Computed values

Hf2TaSe6 in C2/m by rVV10 -> cell volume per atom 25.2 Å³ per atom
Ta$_4$MnNb$_5$Ni$_2$ in C2/m by PET-OMat-S (machine-learned potential) -> cell volume per atom 16.7 Å³ per atom